{"compound": "CuCo₄GaO₈", "space_group": "F-43m, No. 216", "system": "Va(O)⁰, in the oxygen-rich limit", "method": "r²SCAN", "formation energy E_f [eV]": 3.6}
{"compound": "Cu₂SiTe₂Se", "space_group": "Cmc2₁, No. 36", "method": "r2SCAN+rVV10", "formation energy per atom [eV atom⁻¹]": -0.1}
{"compound": "NiSn₁₅Te₁₆", "space_group": "R3m, No. 160", "system": "(021) facet", "method": "r2SCAN+rVV10", "surface energy σ [J/m²]": 0.3}
{"compound": "ThBi", "space_group": "Fm-3m, No. 225", "method": "r2SCAN+rVV10", "computed band-gap energy [eV]": 0.0}
{"compound": "Ti₆ZnSn", "space_group": "P-6m2, No. 187", "method": "GGA-PBEsol", "ρ_calc [g cm⁻³]": 5.90, "E_compound − E_competing phases [meV per atom]": 23, "density of states at the Fermi energy [per eV per atom]": 0.59}
{"compound": "V₃CSe", "space_group": "Cmcm, No. 63", "system": "(010) facet", "method": "r²SCAN", "work function φ [eV]": 4.6}
{"compound": "K₂PdAs₂", "space_group": "Cmcm, No. 63", "system": "(010) facet", "method": "r2SCAN+rVV10", "IP [eV]": 2.0}
{"compound": "MnFeGa2", "space_group": "I4/mmm", "system": "(111) surface", "method": "r²SCAN", "surface energy σ [J/m²]": 1.5}
{"compound": "Ag2InGaS4", "space_group": "I-4", "method": "evGW0 from r2SCAN", "smallest direct gap from eigenvalue self-consistent GW0 [eV]": 2.05}
{"compound": "CaGeO₃", "space_group": "C2/c, No. 15", "method": "r²SCAN", "K0 [GPa]": 77, "experiment": "CaGeO3 (perovskite, Pnma): bulk modulus = 198 GPa"}
{"compound": "Os2Si", "space_group": "Pnma", "method": "r²SCAN", "net magnetization [μB/atom]": 0.0}
{"compound": "Ca₁₃Au₇", "space_group": "R-3, No. 148", "system": "(4-1-32) facet", "method": "the study of adsorption in HSE06+D4 (starting from r2SCAN's structures)", "HSE06-D4 Ead of H [eV]": -0.31, "HSE06-D4 adsorption energy of CO [eV]": -1.66, "difference in adsorption energies (H minus CO) at the HSE06-D4 level [eV]": 1.35}
{"compound": "Mg₃In₅", "space_group": "I4/mmm, No. 139", "method": "r²SCAN", "K0 [GPa]": 46}
{"compound": "Zr₉Mo₄Fe", "space_group": "P6₃/mmc, No. 194", "method": "r²SCAN", "formation energy per atom [eV atom⁻¹]": 0.0}
{"compound": "Zn3SeS2", "space_group": "Cc", "method": "the study of doping limits (r2SCAN, against HSE06's band edges)", "n-type Fermi-level pinning position below the conduction band edge [eV]": 0.03, "p-type dopability limit above the valence band edge [eV]": -0.32}
{"compound": "BaIn₄", "space_group": "I4/mmm, No. 139", "system": "(112) facet", "method": "r²SCAN", "remark": "on (112), next to Ba and In", "r²SCAN barrier height ΔE‡ for dissociating adsorbed NH₃ [eV]": 1.90, "r2SCAN NH₃(g) dissociative chemisorption barrier [eV]": 1.23, "E_ads(dissociated NH₃, adjacent fragments, r2SCAN) [eV]": -0.04, "r²SCAN transition state energy for dissociative chemisorption of NH₃ [eV]": 1.23}
{"compound": "GdScO₃", "space_group": "Pnma, No. 62", "system": "(100) facet", "method": "HSE06, as a correction to r2SCAN", "remark": "edges about 0.3 eV deeper on a face of like energy", "electron affinity χ calculated with HSE06 [eV]": 0.88, "HSE06 ionisation potential (IP) [eV]": 7.06}
{"compound": "NaSmF₄", "space_group": "P1, No. 1", "method": "r²SCAN", "hole polaron level depth (ε_pol − E_VBM) [eV]": 4.60, "EST(h⁺) [eV]": 1.88, "hole hopping activation energy Ea [eV]": 0.391}
{"compound": "Ti₄Nb₃Al₉", "space_group": "P4/mmm, No. 123", "method": "r²SCAN", "ρ_calc [g cm⁻³]": 4.58, "E_compound − E_competing phases [meV per atom]": 48, "cohesive energy per atom [eV atom⁻¹]": 4.79, "density of states at the Fermi energy [per eV per atom]": 0.60}
{"compound": "ScZrSb", "space_group": "P4/nmm, No. 129", "system": "(001) facet", "method": "r²SCAN", "surface energy σ [J/m²]": 0.9}
{"compound": "Zn4Se3S", "space_group": "P-43m", "method": "r²SCAN", "K0 [GPa]": 68}
{"compound": "USn₂", "space_group": "Cmmm, No. 65", "method": "r²SCAN", "net magnetization [μB/atom]": 0.0}
{"compound": "Pt₃Al", "space_group": "Pm-3m, No. 221", "system": "(111) facet", "method": "RPBE", "H adsorption energy (RPBE) [eV]": -0.497, "adsorption energy of CO calculated with the RPBE functional [eV]": -1.63, "RPBE-calculated ΔE_ads(H) − ΔE_ads(CO) [eV]": 1.13}
{"compound": "CrB-type YbSi", "space_group": "Cmcm", "method": "r²SCAN", "shear modulus of elasticity [GPa]": 51, "E-modulus [GPa]": 122}
{"compound": "MnCo₄Ge₆", "space_group": "I-42m, No. 121", "system": "dilute solid solution of gallium", "method": "r²SCAN", "ΔH_sol(Ga) [eV]": -0.37, "enthalpy of dissolution per Ga atom at saturation [eV]": -0.16, "volume change per Ga solute atom [Å³]": -0.1}
{"compound": "Cu₄MnTe₄", "space_group": "I-42m, No. 121", "method": "r²SCAN", "ρ_calc [g cm⁻³]": 6.48, "E_compound − E_competing phases [meV per atom]": 18, "cohesive energy per atom [eV atom⁻¹]": 3.28, "density of states at the Fermi energy [per eV per atom]": 0.47}
{"compound": "Cs₂Mg₃SnP₄", "space_group": "Ibam, No. 72", "method": "HSE", "computed direct band gap [eV]": 2.20, "computed band gap with SOC [eV]": 2.20}
{"compound": "ZnAlON", "space_group": "Pmc2₁, No. 26", "method": "the study of doping limits (r2SCAN, against HSE06's band edges)", "p-type dopability limit above the valence band edge [eV]": 1.59}
{"compound": "Mg16Cr7WN24", "space_group": "Pm", "method": "r²SCAN", "ρ_calc [g cm⁻³]": 3.71, "E_compound − E_competing phases [meV per atom]": 42, "cohesive energy per atom [eV atom⁻¹]": 4.51}
{"compound": "SrPb₂Cl₆", "space_group": "Pnnm, No. 58", "method": "HSE", "computed direct band gap [eV]": 4.45, "computed band gap with SOC [eV]": 3.62}
{"compound": "Cd₈Ga₇SbP₈S₈", "space_group": "P1, No. 1", "method": "r2SCANh", "computed band-gap energy [eV]": 1.4}
{"compound": "CdPo", "space_group": "F-43m, No. 216", "method": "r2SCAN+rVV10", "(001) surface energy (lowest-energy termination) [J/m²]": 0.343}